a collision-limit estimate on ωB97M(2)//PBE0-D3(BJ) with Lindemann falloff run on gas-phase reaction Ru(tmm)(CO)3 → Ru(tmm)(CO)2 + CO, tmm: trimethylenemethane (remark: not checked against measurements) finished: log10 of an upper bound on the rate constant in s⁻¹ (300 °C, in 100 Pa of N2) = 1.1
DFT-PBEsol run on HfO2 (P2_1/c), baddeleyite-type, a < b < c setting, β = 100°, relaxed (pure) shear on the (110)[001] slip system (remark: the same calculation in r2SCAN missed its lab check) finished: ideal shear strength (first peak of the true stress) = 12.4 GPa
ωB97M-V without VV10//ωB97X-D3(BJ) run on gaseous InCl2(NSi2H6), name: dichloro(disilylamido)indium finished: dipole moment = 1.34 D
DFT-r2SCAN run on amorphous In-Ga-Zn oxide (In:Ga:Zn = 4:1:1), O atom (bonded to 3 In; 3.88 Å from the defect) at interstitial H (charge -1; as a hydroxyl; nearest metals Ga at 2.5 Å, Zn at 2.7 Å, In at 2.7 Å, Zn at 3.1 Å and In at 3.2 Å) (remark: not checked against measurements; a learned potential made the glass; it may ionize in a larger cell; metals trap two of the electrons, and in HSE06 such forms are almost never as stable as charge +1; without the cell's charged background, about 0.2 eV higher per unit of positive charge; with the core hole its sign may differ) finished: initial-state O 1s binding-energy shift (relative to its element's mean in the defect-free film) = -0.39 eV, initial-state O 1s binding-energy shift (relative to the same atom without the defect) = 0.00 eV
r2SCAN+rVV10//rev-vdW-DF2 run on CF2O adsorbed on Mo(110) (remark: the same calculation in rev-vdW-DF2 missed its lab check; some starts fell apart, so it may be short-lived) finished: adsorption energy (negative if bound) = -1.67 eV, formation energy (against H2O(g), CH4(g), HF(g) and H2(g)) = 1.33 eV
a collision-limit estimate on ωB97M(2)//PBE0-D3(BJ) run on the gas-phase reaction [ZnH(OtBu)]2 → 2 ZnH(OtBu) (remark: not checked against measurements) finished: log10 of an upper bound on the high-pressure rate constant in s⁻¹ (200 °C) = 0.3, log10 of an upper bound on the high-pressure rate constant in s⁻¹ (300 °C) = 3.6, log10 of an upper bound on the high-pressure rate constant in s⁻¹ (400 °C) = 5.9
CCSD(T)//ωB97X-D3(BJ) run on gas-phase dissociative electron attachment e⁻ + BMe2Cl → BMeCl⁻ + CH3 (remark: not checked against measurements) finished: thermochemical threshold energy at 0 K = 3.74 eV
LAK on r2SCAN geometries run on low-density amorphous structure of InGaZnO4 at 4.75 grams per cubic centimetre, In atom (bonded to 4 O; 3.39 Å from the defect) at interstitial H (charge -1; as H on metal; nearest metals Zn at 1.7 Å, In at 1.8 Å, Zn at 2.9 Å, In at 3.2 Å and Ga at 3.3 Å) (remark: such values missed their lab check, which had only other elements; a learned potential made the glass; usually not the lowest form at this charge; the sign means little, as η is near 1) finished: quadrupole coupling C_Q of ¹¹⁵In = 217 MHz
CCSD(T)//ωB97X-D3(BJ) run on dissociative ionization of gas-phase RuCl4 by electron impact to give RuCl3⁺ + Cl + 2e⁻ (remark: not checked against measurements; a ground state's spin is unsure) finished: thermochemical threshold energy at 0 K = 11.91 eV
r2SCAN+rVV10 run on H-covered AlN(0001)-2×2 with N adatoms, reaction GaCl(g) → GaCl* (adsorption of a growth species), 1.00 nm² cell (remark: not checked against measurements; a bond of the slab itself opens) finished: adsorption energy (negative if bound) = -1.28 eV
r2SCAN on r2SCAN+rVV10 geometries run on gaseous 1-methoxy-2-methyl-2-propanol (Hmmp), C atom (bonded to 3 H and O), isolated molecule finished: Bader charge of C (ground state) = 0.53 e, Bader charge of C (with the core hole, counting its charge) = -0.59 e
ωB97M-V/SMD//B3LYP-D4 run on second TS of NH3-promoted hydrolytic Si–N bond scission in aqueous Si(OH)3-N(SiH3)2 (a molecular model of silicon nitride), 3 further explicit waters, etchant at 1 mol/L, associative path; at this point: Si-N breaks and H transfer finished: Si-N Wiberg bond order (bond to the leaving group) = 0.45, intrinsic atomic orbital charge on the central Si = 1.82 e, intrinsic atomic orbital charge on the leaving N = -1.22 e
r2SCAN on HSE06 geometries run on diamond (C), carbon interstitial adjacent to a carbon interstitial (C_i–C_i), charge +1, spin 1/2, about C2h symmetry, nucleus: C with 4 C at 1.55 to 1.65 Å, 2.4 Å from the atom with the most spin, mean of 2 alike (remark: in a test radical the isotropic part was over 25% off the all-electron value) finished: isotropic ¹³C hyperfine coupling a = 40.4 MHz, axial ¹³C hyperfine coupling b (A∥ = a + 2b) = 1.35 MHz
r2SCAN+rVV10 run on otherwise H-terminated Si(001)-(2×1) with nonrebonded SB steps, reaction SiHCl3(g) → SiCl3* + H* (dissociative adsorption) at two neighbouring atoms of a step's edge (bare Si and bare Si), surface supercell of 4.73 nm² (remark: its electronic state is in doubt) finished: Si-Si distance at the transition state (a bond that the reaction forms) = 3.06 Å, H-Si distance at the transition state (a bond that the reaction forms) = 2.15 Å, Si-H distance at the transition state (a bond that the reaction breaks) = 1.58 Å, lower bound on the transition state's imaginary frequency = 474 cm-1
DFT-r2SCAN run on TiN (Fm-3m), freestanding NW (wire axis ∥ [110], D = 0.75 nm), 14 atoms/cell, cell formula Ti7N7, 300 K, I ∥ wire axis (remark: not checked against measurements; magnetic here, unlike the bulk, perhaps spuriously) finished: ballistic conductance (Fermi level shifted by -0.2 eV) = 2.54 G₀, ballistic conductance (Fermi level shifted by -0.1 eV) = 2.47 G₀, ballistic conductance (Fermi level shifted by +0.1 eV) = 1.52 G₀, ballistic conductance (Fermi level shifted by +0.2 eV) = 1.98 G₀
DFT-PBEsol run on isolated Ru adatom on Ta(110) under 1.5% biaxial compressive strain (remark: not checked against measurements) finished: hopping diffusion barrier in the easiest direction = 0.628 eV